DD-PBE0 on HSE06 geometries run on quartz (silicon(IV) oxide) (P3221), Cu–N complex (Cu_i–N_O), charge +1, spin 1/2, about C1 symmetry, nucleus: O with 2 Si at 1.63 to 1.64 Å, 2.64 Å from the atom with the most spin finished: isotropic ¹⁷O hyperfine coupling a = -11.2 MHz, axial ¹⁷O hyperfine coupling b (A∥ = a + 2b) = -2.28 MHz, quadrupole coupling eQVzz/h of ¹⁷O = -5.12 MHz, net spin on the atom (in its Voronoi cell) = 0.010 electrons
HSE06 run on alpha-aluminum(III) oxide, H–H complex (H_i–H_i), charge -1, spin 1/2, about C1 symmetry, nucleus: O with 4 Al at 1.86 to 2.11 Å and 1 H at 2.02 Å, 2.02 Å from the atom with the most spin (remark: this charge is never the stable one) finished: isotropic ¹⁷O hyperfine coupling a = -39.7 MHz, axial ¹⁷O hyperfine coupling b (A∥ = a + 2b) = -10.8 MHz, quadrupole coupling eQVzz/h of ¹⁷O = 2.03 MHz, field-gradient asymmetry η = 0.72, net spin on the atom (in its Voronoi cell) = 0.059 electrons, net s spin on the atom (in its PAW sphere) = 0.005 electrons
r²SCAN on HSE06 geometries run on monoclinic HfO2 (P21/c), Y on Hf's site, charge +1, spin 1, about C1 symmetry, nucleus: O with 2 Hf at 2.04 to 2.25 Å and 1 Y at 2.27 Å, 2.81 Å from the atom with the most spin (remark: a lower, rearranged state exists; in a test radical the isotropic part was over 25% off the all-electron value) finished: isotropic ¹⁷O hyperfine coupling a = -39.6 MHz, axial ¹⁷O hyperfine coupling b (A∥ = a + 2b) = -32.7 MHz
DD-PBE0 on HSE06 geometries run on ordered Hf0.5Zr0.5O2 (Pc), Hf-site Ga, polar orthorhombic phase, Hf and Zr in alternate (001) planes, charge 0, spin 1/2, about C1 symmetry, nucleus: O with 1 Hf at 2.03 Å, 1 Ga at 2.05 Å and 1 Zr at 2.15 Å, 2.55 Å from the atom with the most spin (remark: a lower, rearranged state exists) finished: isotropic ¹⁷O hyperfine coupling a = -12.7 MHz, axial ¹⁷O hyperfine coupling b (A∥ = a + 2b) = -14.4 MHz, quadrupole coupling eQVzz/h of ¹⁷O = -2.05 MHz, net spin on the atom (in its Voronoi cell) = 0.083 electrons
DD-PBE0 on HSE06 geometries run on indium gallium zinc oxide (P2/m), Zn antisite on the Ga site, Ga and Zn ordered in rows, charge 0, spin 1/2, about Cs symmetry, nucleus: O with 1 Ga at 1.94 Å and 3 In at 2.21 to 2.25 Å, 2.73 Å from the atom with the most spin finished: isotropic ¹⁷O hyperfine coupling a = -1.43 MHz, axial ¹⁷O hyperfine coupling b (A∥ = a + 2b) = -5.23 MHz, quadrupole coupling eQVzz/h of ¹⁷O = -1.74 MHz, net spin on the atom (in its Voronoi cell) = 0.027 electrons
DD-PBE0 on HSE06 geometries run on c-diindium trioxide, In-site Mn, charge 0, spin 2, on the In site with 6 O at a mean 2.19 Å, about C2 symmetry, nucleus: O with 3 In at 2.10 to 2.18 Å and 1 Mn at 2.30 Å, 2.3 Å from the atom with the most spin, mean of 2 alike finished: isotropic ¹⁷O hyperfine coupling a = -11.2 MHz, axial ¹⁷O hyperfine coupling b (A∥ = a + 2b) = -2.26 MHz, quadrupole coupling eQVzz/h of ¹⁷O = -1.73 MHz, net spin on the atom (in its Voronoi cell) = 0.058 electrons
HSE06 run on zincite (zinc monoxide), N–Cu complex (N_O–Cu_Zn), charge 0, spin 1, about C1 symmetry, nucleus: O with 4 Zn at 1.98 to 1.99 Å, 3.75 Å from the atom with the most spin finished: isotropic ¹⁷O hyperfine coupling a = -3.96 MHz, axial ¹⁷O hyperfine coupling b (A∥ = a + 2b) = -2.80 MHz, quadrupole coupling eQVzz/h of ¹⁷O = -0.52 MHz, field-gradient asymmetry η = 0.60, net spin on the atom (in its Voronoi cell) = 0.030 electrons, net s spin on the atom (in its PAW sphere) = 0.001 electrons